formula	space group	theory	result
MgNiSi₂O₆	P2₁/c, #14	r²SCAN+U	crystal density 3.78 g cm⁻³; signed distance to the hull of all other phases (positive above) 10 meV/atom
Al2Cr3O12	Pbcn	r2SCAN meta-GGA	crystal density 3.46 g cm⁻³; signed distance to the hull of all other phases (positive above) 27 meV/atom; atomisation energy per atom 5.22 eV atom⁻¹
Ca₅Al₂	Ibam, #72	r2SCAN meta-GGA	crystal density 1.89 g cm⁻³; signed distance to the hull of all other phases (positive above) 24 meV/atom; atomisation energy per atom 2.68 eV atom⁻¹; DOS at the Fermi level 0.34 per eV per atom
PbZnO2	P63mc	r2SCAN meta-GGA	crystal density 7.05 g cm⁻³; signed distance to the hull of all other phases (positive above) 45 meV/atom; atomisation energy per atom 3.89 eV atom⁻¹